DFT results

When LaInSn2Cl8 in P-1 is calculated with r2SCAN+rVV10, the formation energy per atom is -1.65 eV atom⁻¹.